{"compound": "WTeO₆", "space_group": "R3̄", "system": "+3% (0001) biaxial strain, out-of-plane dimension fixed", "method": "GGA-PBE", "ε(0)": 38}
{"compound": "NaCl-type lanthanum monoselenide", "system": "under an applied pressure of 3 GPa", "method": "GGA-PBEsol", "remark": "without LO-TO splitting", "highest Γ-point phonon frequency [cm-1]": 200}
{"compound": "actinium nitride (AcN)", "space_group": "P6₃mc", "system": "(0001)-plane biaxial strain: +0.75%", "method": "PET-OMat-S (machine-learned potential)", "lowest optical-branch frequency at the BZ center (negative for an imaginary mode) [cm-1]": 62.36}
{"compound": "ordered CdS₀.₄Se₀.₆", "space_group": "I4̄m2", "method": "PET-OMat-S (machine-learned potential)", "heat of formation [eV/atom]": -0.6}
{"compound": "Ni₆SbS₂", "space_group": "I4mm", "method": "optB88-vdW", "average volume per atom [Å³ per atom]": 14}
{"compound": "Ga4PAsSb2", "space_group": "Cm", "system": "-1.6% biaxial strain in the (001) plane", "method": "PW91", "calculated E_gap [eV]": 0.0}
{"compound": "ordered In₁.₅Al₀.₅O₃", "space_group": "R3", "system": "(101̄0)-plane biaxial strain: +1%", "method": "DFT-LDA", "remark": "doubtful", "hole conductivity effective mass (directional harmonic mean) [m_e]": 2.342}
{"compound": "WRuO₄ (tungsten ruthenium oxide)", "space_group": "Cmmm", "system": "under an applied pressure of 8 GPa", "method": "GGA-PBEsol", "c-axis lattice parameter [Å]": 2.740, "calculated density [g cm⁻³]": 9.274, "mean distance to the closest neighbouring atom [Å]": 1.937, "⟨dNN⟩ (Ru site, 6-fold coordination) [Å]": 1.985}
{"compound": "Si2CGe", "space_group": "P-6m2", "system": "at 2 GPa", "method": "rev-vdW-DF2", "a-axis length [Å]": 3.617, "c-axis lattice parameter [Å]": 6.626, "calculated density [g cm⁻³]": 3.115, "mean distance to the closest neighbouring atom [Å]": 2.088, "shortest Ge–neighbor distance in the first coordination shell [Å]": 2.088, "longest center-to-vertex distance in the Ge coordination polyhedron [Å]": 2.088}
{"compound": "Zr₄HgGeC₂", "space_group": "P6̄m2", "method": "GGA-PBE", "heat of formation [eV/atom]": -0.8}
{"compound": "strontium nitride fluoride (Sr₂NF)", "space_group": "R3̄m", "method": "GGA-PBE", "heat of formation [eV/atom]": -1.9}
{"compound": "Cr₂MoO₉ (chromium molybdenum oxide)", "space_group": "Cmmm", "method": "SevenNet-l3i5 (machine-learned potential)", "average volume per atom [Å³ per atom]": 14}